1. F on O's site in amorphous InGaZnO4, at an O site originally bonded to Ga at 1.90 Å, Zn at 2.13 Å, In at 2.18 Å, In at 2.25 Å: DD-PBE0 (remark: a learned potential made the glass; not checked against measurements; one site in one model) Fermi level, counted upwards from the conduction band minimum, at which the ion takes two electrons and parts into a neutral O vacancy and a distant ion (charge +1) 0.25 eV